Computed values

Cu7Sn (Fm-3m) / hybrid DFT (HSE06) / bulk modulus B_0 118 GPa
HfTiMoPd (P4mm) / DFT (PBEsol) / bulk modulus B_0 173 GPa
ordered Ga0.4In0.6N (R3m) / MACE-MPA-0 (machine-learned potential) / bulk modulus B_0 120 GPa
Sb3O4Br (P4/mmm) / MACE-MPA-0 (machine-learned potential) / bulk modulus B_0 51 GPa
NaAgLiRhH6 (P3m1) / DFT (LDA) / bulk modulus B_0 21 GPa
Mg3HgS3Te (Pmm2) / DFT (PBEsol) / bulk modulus B_0 51 GPa
Sc2ZrCu3 (P4/mmm) / MACE-MPA-0 (machine-learned potential) / bulk modulus B_0 88 GPa
CaIn3 (Pm-3m) / hybrid DFT (HSE06) / bulk modulus B_0 39 GPa
V2Ir3Si (P4/mmm) / DFT (PBEsol) / bulk modulus B_0 293 GPa
Ba3Bi2Se6 (R-3m) / rVV10 / bulk modulus B_0 40 GPa
Mg4Au3Ga (P4/mmm) / DFT (PBEsol) / bulk modulus B_0 78 GPa
RePt3 (I4/mmm) / DFT (PBEsol) / bulk modulus B_0 329 GPa